Simulation summary

gas-phase reaction ZnCl(OtBu) → ZnCl(OH) + Me2C=CH2 | CCSD(T)//PBE0-D3(BJ) (remark: not checked against measurements) | 298 K reaction enthalpy 66.0 kJ mol⁻¹
the gas-phase protolysis In(CH3)3 + HI → In(CH3)2I + CH4 | ωB97M-V//ωB97X-D3(BJ) | ΔH_r(T = 298 K) -182.5 kJ mol⁻¹ | reaction free energy ΔG at 100 °C and 1 bar -175.6 kJ mol⁻¹ | reaction free energy ΔG at 200 °C and 1 bar -173.6 kJ mol⁻¹ | reaction free energy ΔG at 300 °C and 1 bar -171.5 kJ mol⁻¹ | reaction free energy ΔG at 400 °C and 1 bar -169.1 kJ mol⁻¹
gas-phase reaction Mo((CH3)3CN)2Cl2 → Mo(CH3C(CH3)N)((CH3)3CN)Cl2 + CH3 | ωB97M(2)//PBE0-D3(BJ) (remark: not checked against measurements) | ΔH_r(T = 298 K) 284.5 kJ mol⁻¹
the gas-phase reaction MoOF4 + Si(OOH)(OSiH3)3 → MoO(OOSi(OSiH3)3)F3 + HF, second reactant: a molecular model of a hydroperoxide; surface modeled: silica | PBE0-D3(BJ)//ωB97X-D3(BJ) (remark: not checked against measurements; the new group bends back onto the metal, which a surface may not allow) | ΔH_r(T = 298 K) 3.5 kJ mol⁻¹